DFT results

[DD-PBE0 on HSE06 geometries] Si (silicon), Au at a substitutional site adjacent to a F interstitial, charge -1, spin 1/2, about Cs symmetry, nucleus: Au with 3 Si at 2.34 to 2.43 Å and 1 F at 2.47 Å, part of the defect, 2.43 Å from the atom with the most spin (remark: transition-metal guests' couplings missed their lab check; sensitive to the k-mesh; the orbital term is left out, and may be large): isotropic ¹⁹⁷Au hyperfine coupling a = -29.2 MHz, axial ¹⁹⁷Au hyperfine coupling b (A∥ = a + 2b) = 16.4 MHz